Computed values

formula & symmetry & theory & long-wavelength limit of the optical refractive index n$_{∞}$ & high-frequency relative permittivity & refractive index at 589 nm & optical birefringence (λ → ∞) & 589 nm birefringence & constringence \\
\hline
Ba$_{3}$V$_{2}$O$_{18}$P$_{4}$ & #2 & r2SCAN shifted to the HSE06 gap & 1.86 & 3.44 & 1.92 & 0.057 & 0.091 & 16 \\